Simulation summary

Rb2TiNF3 (Imm2); DD-r2SCANH with spin-orbit coupling; DD-r²SCANH E_g(min. direct) − E_g(fundamental): 0.10 eV
La3Si6N11 (No. 100); DD-r2SCANH with spin-orbit coupling; DD-r²SCANH E_g(min. direct) − E_g(fundamental): 0.00 eV
barium tellurite (No. 11); DD-r2SCANH with spin-orbit coupling; DD-r²SCANH E_g(min. direct) − E_g(fundamental): 0.00 eV
LaPSeS3 (Pnnm); DD-r2SCANH with spin-orbit coupling; DD-r²SCANH E_g(min. direct) − E_g(fundamental): 0.05 eV
defect chalcopyrite cadmium gallium telluride; DD-r2SCANH with spin-orbit coupling; DD-r²SCANH E_g(min. direct) − E_g(fundamental): 0.04 eV
NbLi7O4F4 (No. 42); DD-r2SCANH with spin-orbit coupling; DD-r²SCANH E_g(min. direct) − E_g(fundamental): 0.24 eV
AgRaTeF (No. 129); DD-r2SCANH with spin-orbit coupling; DD-r²SCANH E_g(min. direct) − E_g(fundamental): 0.00 eV
NaPH2S4 (No. 43); DD-r2SCANH; DD-r²SCANH E_g(min. direct) − E_g(fundamental): 0.12 eV
rutile TiO2 (P42/mnm); DD-r2SCANH; DD-r²SCANH E_g(min. direct) − E_g(fundamental): 0.00 eV
PbGeTeO6 (No. 149); DD-r2SCANH with spin-orbit coupling; DD-r²SCANH E_g(min. direct) − E_g(fundamental): 0.36 eV
Ac2Th2O6Te (P4/nmm); DD-r2SCANH with spin-orbit coupling; DD-r²SCANH E_g(min. direct) − E_g(fundamental): 0.00 eV
CrCa2N3 (No. 2); DD-r2SCANH; DD-r²SCANH E_g(min. direct) − E_g(fundamental): 0.09 eV